Simulation summary

r2SCAN+rVV10 predicts that C6H2Br2ClF (space group P21/c) has a 3p-projected electron count per Cl site in the occupied bands of 5.0, a centre of gravity of the occupied Cl 3p states with respect to the top of the valence band of -3.21 eV, a 2p-projected electron count per F site in the occupied bands of 5.2 and a centre of gravity of the occupied F 2p states with respect to the top of the valence band of -5.71 eV.
r2SCAN shifted to the HSE06 gap gives AsRhTe (space group Pca21) a long-wavelength limit of the optical refractive index n∞ of 4.46, a high-frequency relative permittivity of 19.9, a refractive index at 589 nm of 5.82, a static electronic birefringence of 0.071, a birefringence (λ = 589 nm) of 0.313 and a lowest photon energy with direct absorption coefficient α_dir ≥ 1 μm⁻¹ of 1.39 eV.
r²SCAN predicts that Rb2Cr2O7 (space group P-1) has an average Bader volume per Rb atom of 25.9 Å3, an average Bader volume per Cr atom of 7.4 Å3 and an average Bader volume per O atom of 18.3 Å3.
r²SCAN gives Nb2Mn3Pt (space group P63/mmc) an average Bader charge of Nb of 0.84 e, an average Bader charge of Mn of 0.05 e and an average Bader charge of Pt of -1.84 e.
r²SCAN predicts that YRh2Ge (space group I4/mmm) has a worst-axis ρ0λ of 64.0 ×10⁻¹⁶ Ω m².
r²SCAN predicts that Sillén-type BaBiBrO2 (space group Cmcm) has an average Bader charge of Ba of 1.59 e, an average Bader charge of Bi of 1.79 e, an average Bader charge of O of -1.29 e and an average Bader charge of Br of -0.80 e.
r²SCAN gives CaIn2Si2O8 (space group P21/c) an average Bader charge of Ca of 1.67 e, an average Bader charge of In of 1.99 e, an average Bader charge of Si of 3.31 e and an average Bader charge of O of -1.53 e.
r2SCAN+rVV10 gives C13H14N2O2 (space group P-1) a heat of formation of -0.18 eV/atom.
r²SCAN predicts that Li2YbGeO2S2 (space group C2) has a mean atomic volume of 15.7 Å³ per atom.
r²SCAN predicts that Ni3RuSc4 (space group P4/mmm) has a Re(ε) at 633 nm of -1.2 and a dielectric loss factor ε″ at 633 nm wavelength of 9.1.
r2SCAN with spin–orbit coupling predicts that NaO4PZn (space group P21/c) has a valence-band spin splitting Δv of 0.00 meV, a spin-splitting parameter α of the valence band of 0.00 eV Å, a conduction-band spin splitting of 0.00 meV and a spin-splitting coefficient α for conduction electrons of 0.00 eV Å.
r2SCAN+U predicts that CuGd2O14S2Te2 (space group P-1) has a Curie–Weiss θ of -0.031 K.